Simulation summary

According to DFT (r2SCAN), SrWO3 (Pm-3m) (on the lattice of BaWO3) has a VRH Poisson's ratio of 0.311, a longitudinal wave velocity of the polycrystalline aggregate of 5.839 km s⁻¹, an isotropic aggregate V<sub>S</sub> of 3.060 km s⁻¹ and a Debye temperature Θ<sub>D</sub> from the average sound velocity of 430.2 K.